DFT results

With r2SCAN with semicore states, we obtain for a Ga atom (bonded to 4 O at 1.85 to 1.91 Å) in a-InGaZnO4 cooled at a rate of 270 × 10¹² K/s (defect-free, quenched sample 5) (remark: such values missed their lab check; a learned potential made the glass) a ⁷¹Ga quadrupole coupling constant (C_Q) of 14.9 MHz.
Calculations on a Ga atom (bonded to 4 O; 3.05 Å from the defect) at an O vacancy (charge 0; the missing O was bonded to 1 Ga and 3 Zn; nearest metals Zn at 2.1 Å, Zn at 2.1 Å, Zn at 2.5 Å, Ga at 2.6 Å and Ga at 3.1 Å) in amorphous In-Ga-Zn-O (In:Ga:Zn = 1:3:6) with HSE06 on r2SCAN geometries (remark: such values missed their lab check; a learned potential made the glass) yield a ⁷¹Ga quadrupole coupling constant (C_Q) of 24.8 MHz.
With LAK on r2SCAN geometries, we obtain for a Ga atom (bonded to 5 O; 2.51 Å from the defect) at interstitial H (charge -1; as a hydroxyl; nearest metals Zn at 2.3 Å, Ga at 2.5 Å, In at 2.7 Å, In at 2.7 Å and In at 2.7 Å) in amorphous In-Ga-Zn-O (In:Ga:Zn = 3:2:1) (remark: such values missed their lab check; a learned potential made the glass; it may ionize in a larger cell; metals trap two of the electrons, and in HSE06 such forms are almost never as stable as charge +1; includes a lasting rearrangement of the glass) a ⁷¹Ga quadrupole coupling constant (C_Q) of 11.8 MHz.
With r2SCAN, we obtain for a Ga atom (bonded to 4 O; 2.66 Å from the defect) at an O vacancy (charge 0; the missing O was bonded to 3 Ga; nearest metals Ga at 1.5 Å, Ga at 1.7 Å, Ga at 2.7 Å, Zn at 3.1 Å and Zn at 3.2 Å) in amorphous Ga-Zn mixed oxide with a molar Ga-to-Zn ratio of 1:1 (remark: such values missed their lab check; a learned potential made the glass) a ⁷¹Ga quadrupole coupling constant (C_Q) of 20.2 MHz and a η (EFG) of 0.52.
With r2SCAN, we obtain for a Ga atom (bonded to 5 O; 3.41 Å from the defect) at an O vacancy holding one H (charge -1; as H on metal; the missing O was bonded to 3 Ga; nearest metals Ga at 1.6 Å, In at 1.8 Å, Ga at 2.1 Å, Ga at 3.1 Å and Ga at 3.4 Å) in amorphous In-Ga oxide (In:Ga = 1:5) (remark: such values missed their lab check; a learned potential made the glass; metals trap two of the electrons, and in HSE06 such forms are almost never as stable as charge +1) a ⁷¹Ga quadrupole coupling constant (C_Q) of 12.4 MHz and a η (EFG) of 0.84.
Calculations on a Ga atom (bonded to 5 O; 3.87 Å from the defect) at interstitial H (charge +1; as a hydroxyl; nearest metals Zn at 2.4 Å, Ga at 2.6 Å, Ga at 2.6 Å, Zn at 2.8 Å and Zn at 2.8 Å) in amorphous Ga-Zn mixed oxide with a molar Ga-to-Zn ratio of 5:1 with LAK on r2SCAN geometries (remark: such values missed their lab check; a learned potential made the glass) yield a ⁷¹Ga quadrupole coupling constant (C_Q) of 21.4 MHz.
With HSE06 on r2SCAN geometries, we obtain for a Ga atom (bonded to 4 O; 2.57 Å from the defect) at interstitial H (charge +1; as a hydroxyl; nearest metals In at 2.4 Å, Ga at 2.5 Å, Ga at 2.6 Å, Ga at 2.8 Å and Ga at 3.0 Å) in amorphous In-Ga-Zn-O (In:Ga:Zn = 1:4:1) (remark: such values missed their lab check; a learned potential made the glass; the sign means little, as η is near 1) a ⁷¹Ga quadrupole coupling constant (C_Q) of 17.2 MHz.
With LAK on r2SCAN geometries, we obtain for a Ga atom (bonded to 4 O; 2.37 Å from the defect) at interstitial H (charge -1; as a hydroxyl; nearest metals Ga at 2.4 Å, Ga at 2.4 Å, In at 2.6 Å, In at 2.6 Å and Ga at 3.0 Å) in amorphous In-Ga-Zn-O (In:Ga:Zn = 1:3:2) (remark: such values missed their lab check; a learned potential made the glass; it may ionize in a larger cell; metals trap two of the electrons, and in HSE06 such forms are almost never as stable as charge +1) a ⁷¹Ga quadrupole coupling constant (C_Q) of 17.8 MHz.
Calculations on a Ga atom (bonded to 4 O; 3.36 Å from the defect) at an O vacancy holding one H (charge -1; as H on metal; the missing O was bonded to 3 In; nearest metals In at 1.4 Å, In at 2.1 Å, In at 2.3 Å, Zn at 2.9 Å and Zn at 3.3 Å) in amorphous In-Ga-Zn oxide (In:Ga:Zn = 4:2:3) with LAK on r2SCAN geometries (remark: such values missed their lab check; a learned potential made the glass; it may ionize in a larger cell; metals trap two of the electrons, and in HSE06 such forms are almost never as stable as charge +1) yield a ⁷¹Ga quadrupole coupling constant (C_Q) of 15.7 MHz.
Calculations on a Ga atom (bonded to 4 O; 2.57 Å from the defect) at interstitial H (charge -1; as H on metal; nearest metals Ga at 1.7 Å, Ga at 1.8 Å, Ga at 2.6 Å, Ga at 3.2 Å and Ga at 3.4 Å) in non-crystalline Ga2O3 with LAK on r2SCAN geometries (remark: such values missed their lab check; a learned potential made the glass; usually not the lowest form at this charge) yield a ⁷¹Ga quadrupole coupling constant (C_Q) of -16.3 MHz.
With LAK on r2SCAN geometries, we obtain for a Ga atom (bonded to 4 O; 2.98 Å from the defect) at interstitial H (charge +1; as a hydroxyl; nearest metals Ga at 2.4 Å, In at 2.7 Å, Ga at 3.0 Å, Ga at 3.0 Å and In at 3.1 Å) in amorphous In-Ga mixed oxide with a molar In-to-Ga ratio of 1:1 (remark: such values missed their lab check; a learned potential made the glass) a ⁷¹Ga quadrupole coupling constant (C_Q) of 22.9 MHz.
With LAK on r2SCAN geometries, we obtain for a Ga atom (bonded to 5 O; to 4 O without the defect; 2.66 Å from the defect) at interstitial H (charge -1; as a hydroxyl; nearest metals Zn at 2.3 Å, Zn at 2.4 Å, Ga at 2.7 Å, Zn at 2.7 Å and Ga at 2.7 Å) in amorphous In-Ga-Zn oxide (In:Ga:Zn = 2:2:1) (remark: such values missed their lab check; a learned potential made the glass; the structure isn't a minimum in HSE06; metals trap two of the electrons, and in HSE06 such forms are almost never as stable as charge +1) a ⁷¹Ga quadrupole coupling constant (C_Q) of -11.0 MHz.
Calculations on a Ga atom (bonded to 5 O; 2.77 Å from the defect) at interstitial H (charge -1; as a hydroxyl; nearest metals Zn at 2.4 Å, Ga at 2.5 Å, Ga at 2.6 Å, In at 2.8 Å and Ga at 2.8 Å) in amorphous In-Ga-Zn-O (In:Ga:Zn = 2:1:2) with LAK on r2SCAN geometries (remark: such values missed their lab check; a learned potential made the glass; the structure isn't a minimum in HSE06; it may ionize in a larger cell; metals trap two of the electrons, and in HSE06 such forms are almost never as stable as charge +1; includes a lasting rearrangement of the glass) yield a ⁷¹Ga quadrupole coupling constant (C_Q) of 7.8 MHz.
With HSE06 on r2SCAN geometries, we obtain for a Ga atom (bonded to 5 O; to 4 O without the defect; 2.62 Å from the defect) at interstitial H (charge +1; as a hydroxyl; nearest metals In at 2.6 Å, Ga at 2.6 Å, In at 2.6 Å, Ga at 2.6 Å and In at 2.9 Å) in amorphous In-Ga-Zn oxide (In:Ga:Zn = 2:1:1) (remark: such values missed their lab check; a learned potential made the glass; includes a lasting rearrangement of the glass) a ⁷¹Ga quadrupole coupling constant (C_Q) of 9.7 MHz.
With r2SCAN, we obtain for a Ga atom (bonded to 4 O; 3.90 Å from the defect) at interstitial H (charge -1; as a hydroxyl; nearest metals Zn at 2.4 Å, Zn at 2.5 Å, In at 2.7 Å, Zn at 2.8 Å and Zn at 3.3 Å) in amorphous In-Ga-Zn-O (In:Ga:Zn = 1:1:2) (remark: such values missed their lab check; a learned potential made the glass; metals trap two of the electrons, and in HSE06 such forms are almost never as stable as charge +1; includes a lasting rearrangement of the glass) a ⁷¹Ga quadrupole coupling constant (C_Q) of -14.6 MHz and a η (EFG) of 0.44.
Calculations on a Ga atom (bonded to 4 O at 1.82 to 1.89 Å) in amorphous In-Ga oxide (In:Ga = 3:1) (defect-free, quenched sample 3) with r2SCAN (remark: such values missed their lab check; a learned potential made the glass) yield a ⁷¹Ga quadrupole coupling constant (C_Q) of 21.1 MHz and a η (EFG) of 0.05.